Calculated properties

When one impact of a neutral 25 eV Xe atom on Br/Si(100)-(2×1) (two Br per dimer, one on each atom) (θ_i = 0°, b = 0.93 Å from Br at +2.1 Å and 0.70 Å from Si at 0 Å relative to the top, T_slab = 0 K) is calculated with r²SCAN molecular dynamics (remark: one trajectory, not a mean), the end-of-run kinetic energy of the non-escaping atoms at t = 559 fs is 7.01 eV, the rise in the system's potential energy when the run ends at 559 fs is 9.68 eV and the dissipated energy E_diss from damping that mimics the surrounding solid (end of run, 559 fs) is 5.93 eV. When one impact of a neutral 25 eV Ar atom on β-Si3N4(0001) with 6.0 NH2 and 6.0 NH per nm², after adding 2.7 HCl per nm² (incident along the normal, aimed at a point 0.1 Å from the highest Si atom, on a line that passes 1.66 Å from H 4.3 Å above the top and 1.73 Å from N 3.3 Å above the top, slab at 0 K) is calculated with r²SCAN molecular dynamics (remark: the total energy wasn't well conserved; one trajectory, not a mean), the end-of-run kinetic energy of the non-escaping atoms at t = 377 fs is 6.46 eV, the rise in the system's potential energy when the run ends at 377 fs is 5.43 eV and the dissipated energy E_diss from damping that mimics the surrounding solid (end of run, 377 fs) is 12.08 eV. When one impact of a neutral 25 eV Ar atom on m-HfO₂(001) (bare, reconstructed) (perpendicular incidence, path 1.65 Å from one O lying 0.1 Å below the top and 1.17 Å from a second O lying 1.7 Å below the top, slab temperature 0 K) is calculated with r²SCAN molecular dynamics (remark: the total energy wasn't well conserved; one trajectory, not a mean), the end-of-run kinetic energy of the non-escaping atoms at t = 302 fs is 9.45 eV, the rise in the system's potential energy when the run ends at 302 fs is 10.00 eV and the dissipated energy E_diss from damping that mimics the surrounding solid (end of run, 302 fs) is 3.93 eV. We ran r²SCAN molecular dynamics on one impact of a neutral 25 eV F atom on self-supported h-BN sheet one atomic layer thick (incident along the normal, on a line that passes 0.71 Å from B at the top and 0.73 Å from N at the top, slab at 0 K) (remark: one trajectory, not a mean) and found that its end-of-run kinetic energy of the non-escaping atoms at t = 449 fs is 7.10 eV, its rise in the system's potential energy when the run ends at 449 fs is 6.67 eV and its dissipated energy E_diss from damping that mimics the surrounding solid (end of run, 449 fs) is 11.37 eV. We ran r²SCAN molecular dynamics on one impact of a neutral 50 eV Ar atom on α-cristobalite SiO2(101) with 4.9 single silanols per nm², after adding 2.5 HF per nm² (incident along the normal, on a line that passes 1.30 Å from O 1.1 Å below the top and 0.26 Å from Si 2.1 Å below the top, slab at 0 K) (remark: one trajectory, not a mean) and found that its end-of-run kinetic energy of the non-escaping atoms at t = 473 fs is 5.55 eV, its rise in the system's potential energy when the run ends at 473 fs is 12.27 eV and its dissipated energy E_diss from damping that mimics the surrounding solid (end of run, 473 fs) is 31.56 eV. When one impact of a neutral 25 eV Ar atom on initially bare Ru(0001) after adding 15.9 O per nm² (θ_i = 0°, b = 0.79 Å from O at +1.2 Å and 0.77 Å from Ru at 0 Å relative to the top, T_slab = 0 K) is calculated with r²SCAN molecular dynamics (remark: one trajectory, not a mean), the end-of-run kinetic energy of the non-escaping atoms at t = 487 fs is 6.31 eV, the rise in the system's potential energy when the run ends at 487 fs is 6.35 eV and the dissipated energy E_diss from damping that mimics the surrounding solid (end of run, 487 fs) is 8.38 eV. We ran r²SCAN molecular dynamics on one impact of a neutral 25 eV Ar atom on Cu(111) without adsorbates (normal incidence, impact line 0.71 Å from one top Cu atom and 1.90 Å from another top Cu atom, slab at 0 K) (remark: one trajectory, not a mean) and found that its end-of-run kinetic energy of the non-escaping atoms at t = 542 fs is 4.38 eV, its rise in the system's potential energy when the run ends at 542 fs is 4.22 eV and its dissipated energy E_diss from damping that mimics the surrounding solid (end of run, 542 fs) is 11.40 eV.